According to HSE06, MoNi$_2$W [No. 123] has a mean density of states in a window of roughly ±0.4 eV centred on E$_F$ of 0.659 states/eV per atom. According to rVV10, C$_2$NiPu [No. 38] has a mean density of states in a window of roughly ±0.2 eV centred on E$_F$ of 1.251 states/eV per atom, a Fermi velocity averaged over the Fermi surface of 1.072 10⁵ m/s, a spin polarisation of the electronic states near the Fermi level of 76.96 % and a max. atomic spin moment m$_s$ of 4.698 μB.